m-ZrO₂, Pb_{Zr} center, charge 0, atom: Zr with 7 O at 2.05 to 2.28 Å, 3.5 Å from the defect by HSE06 ΔSCF on r2SCAN geometries (remark: such values missed their lab check, which had only other elements) => Zr 3d core-level shift (CLS) referenced to the ideal bulk crystal -0.08 eV